HSE06 on r2SCAN geometries predicts that an O atom (bonded to 1 In and 2 Ga at 1.89 to 2.13 Å) in a-InGaZnO (In:Ga:Zn = 1:2:1) (quenched, defect-free, sample ID 4) (remark: such values missed their lab check; a learned potential made the glass) has a ¹⁷O NMR quadrupolar coupling parameter C_Q of 5.90 MHz.

rev-vdW-DF2 with HSE06 band edges gives a lanthanum atom occupying a tungsten lattice site (La_{W}) in 2H-tungsten(IV) selenide (using elemental reference phases for the atomic chemical potentials) (remark: not checked against measurements) a defect formation energy at mid-gap of 0.80 eV and a thermodynamically stable charge state at EF = E_VBM + Eg/2 of -1 e.

PBE0-D3(BJ)//ωB97X-D3(BJ) gives gaseous RhCl4 (name: rhodium tetrachloride) (remark: not checked against measurements) an ionisation energy (vertical) of 10.11 eV, a first adiabatic ionization energy of 9.76 eV, a vertical electron affinity EA_v of 3.94 eV, an adiabatic EA of 4.67 eV and an anion vertical electron detachment energy (VEDE) of 4.94 eV.

HSE06 on r2SCAN geometries gives a Ga atom (bonded to 5 O at 1.84 to 2.25 Å) in amorphous InGaO_x (In/Ga = 1/5) (quenched, defect-free, sample ID 2) (remark: such values missed their lab check; a learned potential made the glass) a ⁷¹Ga QCC (C_Q) of -19.9 MHz.